First-principles data

[r2SCAN] Y3GeO2 (space group Immm): reflectance at a wavelength of 450 nm = 33 %, reflectance at a wavelength of 550 nm = 32 %, reflectance at a wavelength of 633 nm = 35 %, reflectance at a wavelength of 650 nm = 35 %
[r2SCAN] Y5MgZn4 (space group P4/mmm): reflectance at a wavelength of 450 nm = 50 %, reflectance at a wavelength of 550 nm = 52 %, reflectance at a wavelength of 633 nm = 51 %, reflectance at a wavelength of 650 nm = 51 %
[r2SCAN] MgCuAl (space group Cmcm): reflectance at a wavelength of 450 nm = 71 %, reflectance at a wavelength of 550 nm = 68 %, reflectance at a wavelength of 633 nm = 67 %, reflectance at a wavelength of 650 nm = 66 %
[r2SCAN] ScZrFe2 (space group Fm-3m): reflectance at a wavelength of 450 nm = 48 %, reflectance at a wavelength of 550 nm = 57 %, reflectance at a wavelength of 633 nm = 59 %, reflectance at a wavelength of 650 nm = 59 %